Computed values

| Formula | Space group | Method | Result |
|---|---|---|---|
| TaW3 | R-3m | DFT (r2SCAN) | imaginary dielectric function ε2 (interband only) at 3 eV 20; imaginary dielectric function ε2 (interband only) at 5 eV 18 |
| Ca2CuRh3O8 | Cm | r²SCAN+U | formation energy from the elements -1.64 eV atom⁻¹ |